First-principles data

We ran MACE-MPA-0 (machine-learned potential) on monoclinic Se4Ta3Te2 [Cm] (remark: doubtful: it includes the strain energy of another functional's geometry) and found that its TaTe2–TaSe2 mixing energy (C2/m endmembers as reference) is 13.73 meV per atom.